Al4VO7 in Cmcm, at 600 K / r2SCAN+U / frequency at which the normalised accumulated lattice thermal conductivity reaches 50% 88 cm^-1 / frequency at which the normalised accumulated lattice thermal conductivity reaches 90% 358 cm^-1
AlBS3 in Cmc21, at 300 K / r2SCAN+rVV10 / frequency at which the normalised accumulated lattice thermal conductivity reaches 50% 80 cm^-1 / frequency at which the normalised accumulated lattice thermal conductivity reaches 90% 216 cm^-1
In2MgSe2S2 in R-3m / r2SCAN with spin–orbit coupling / undoped Seebeck coefficient at 900 K in the density-of-states scattering model -846 uV/K
fluorite-type NbH2 in Fm-3m / r²SCAN / theoretical energy gap 0.0 eV
BiIrAs in P2_1/c / r2SCAN with spin–orbit coupling (remark: The undoped crystal's own electrons and holes change the coefficient by 10 μV/K or more up to 10¹⁸ per cm³ at 300 K, up to 10²⁰ at 600 K and up to 10²⁰ at 900 K, and the second set's often at heavier doping and lower temperature too. Those values hang on the gap, and on giving electrons and holes the same relaxation time. r2SCAN usually makes a gap too narrow. HSE06 gives these bands a gap of 0.35 eV) / undoped Seebeck coefficient at 300 K in the density-of-states scattering model 5 uV/K / undoped Seebeck coefficient at 600 K in the density-of-states scattering model -58 uV/K / undoped Seebeck coefficient at 900 K in the density-of-states scattering model -73 uV/K
LuBiO4 in I41/a / r²SCAN (remark: has imaginary modes; without LO-TO splitting) / maximum zone-center phonon frequency (no LO-TO splitting) 644 cm^-1
Bi3SiS6 in Cmc2_1 / r2SCAN+rVV10 / V/N 25 Å³ per atom
perovskite LuGaO3 in Pnma / r²SCAN (remark: without LO-TO splitting) / maximum zone-center phonon frequency (no LO-TO splitting) 674 cm^-1
Zn2PtO4 in Imma, at 300 K / r²SCAN / lattice contribution to the thermal conductivity along a within one grain of size 100 nm 7.1 W/m·K / lattice contribution to the thermal conductivity along b within one grain of size 100 nm 13 W/m·K / grain-interior phonon thermal conductivity parallel to c at 100 nm grain size 6.2 W/m·K
tetragonal LaOF in P4/nmm, at 600 K / r²SCAN / κ_L 3.6 W/m·K / lattice thermal conductivity κ_l in the absence of isotopic disorder 3.6 W/m·K / polycrystalline lattice thermal conductivity (100 nm grain size) 2.9 W/m·K / thermal diffusivity due to phonons 1.4 mm²/s / volumetric heat capacity at constant volume 2.47 MJ/(m³ K) / specific-heat-weighted anharmonic phonon linewidth in percent of frequency 5.5
keatite (silicon dioxide), Si 2p, reference: silicon, in space group 227 / r²SCAN / core-level-to-VBM binding energy difference 100.05 eV / XPS binding energy shift 1.26 eV / core-level shift in the initial-state approximation -1.56 eV / screening contribution to ΔE_B 2.82 eV
pyrite-type SiP2 in Pa-3 / r²SCAN / superconducting critical temperature T_c at μ* = 0.10 0.00 K / superconducting critical temperature T_c at μ* = 0.16 0.00 K
praseodymium stannate in Fd-3m / r²SCAN / ion-clamped dielectric constant 4.18 / ε_ion 12.6 / optical index n 2.05 / double refraction 0.000 / optical reflectivity at photon energies below E_g 0.118 / α_el 18.7 Å³ per formula unit
MnTiB2O6 in R-3 / r2SCAN+U / V/N 10 Å³ per atom
sanguite (potassium trichlorocuprate(II)) / r2SCAN+rVV10 / maximum phonon wavenumber 339 cm^-1 / phonon band center 152 cm^-1 / Θ_D from the first moment of the phonon DOS 291 K / largest gap in the vibrational density of states (VDOS) 54 cm^-1 / ZPE 28.2 meV atom⁻¹ / constant-volume specific heat capacity at 298 K 0.564 kJ/(kg K)
InY3O6 in R-3, 600 K / r²SCAN / 50% quantile of the κ_L-weighted phonon frequency distribution for a 100 nm grain size 77 cm^-1 / 90% quantile of the κ_L-weighted phonon frequency distribution for a 100 nm grain size 200 cm^-1
PbZrO3 in Pbam, holes / r2SCAN with spin–orbit coupling / Seebeck coefficient α for a doping density of 1e+18/cm³ at 600 K 652 uV/K / Seebeck coefficient α for a doping density of 1e+19/cm³ at 600 K 454 uV/K / Seebeck coefficient α for a doping density of 1e+20/cm³ at 600 K 260 uV/K / Seebeck coefficient α for a doping density of 1e+21/cm³ at 600 K 88 uV/K
PbMgLi2 in Fm-3m, electrons in the conduction band / HSE06 with spin–orbit coupling / Seebeck coefficient α for a doping density of 1e+18/cm³ at 600 K 3 uV/K / Seebeck coefficient α for a doping density of 1e+19/cm³ at 600 K 3 uV/K / Seebeck coefficient α for a doping density of 1e+20/cm³ at 600 K 3 uV/K / Seebeck coefficient α for a doping density of 1e+21/cm³ at 600 K 2 uV/K
chalcopyrite MgGeSb2, 300 K / r2SCAN+rVV10 / cubic anharmonic force as a percentage of the harmonic force at classical thermal displacements 19 / 100 × τ_4ph⁻¹/τ_total⁻¹ for heat-carrying modes 17 / wave-like tunneling share of κ_L in percent 1
MgCa4Te5 in R-3m, 300 K / r2SCAN+rVV10 / 50% quantile of the κ_L-weighted phonon frequency distribution for a 100 nm grain size 63 cm^-1 / 90% quantile of the κ_L-weighted phonon frequency distribution for a 100 nm grain size 103 cm^-1
PtCdSr3O6 in R-3c, 300 K / r²SCAN / 50% quantile of the κ_L-weighted phonon frequency distribution for a 100 nm grain size 73 cm^-1 / 90% quantile of the κ_L-weighted phonon frequency distribution for a 100 nm grain size 197 cm^-1
SnCaSr in Pnma / r²SCAN / orientation-averaged linear CTE (1000 K) 15.9 ppm/K
cadmium chromate in Cmcm / r²SCAN / vibrational free energy at 50 K 71 meV atom⁻¹ / vibrational free energy at 100 K 69 meV atom⁻¹ / vibrational free energy at 200 K 57 meV atom⁻¹ / vibrational free energy at 298 K 38 meV atom⁻¹ / vibrational free energy at 600 K -57 meV atom⁻¹ / vibrational free energy at 1000 K -236 meV atom⁻¹
ABW-type AlRbSiO4, 300 K / r²SCAN / 50% quantile of the κ_L-weighted phonon frequency distribution for a 100 nm grain size 185 cm^-1 / 90% quantile of the κ_L-weighted phonon frequency distribution for a 100 nm grain size 548 cm^-1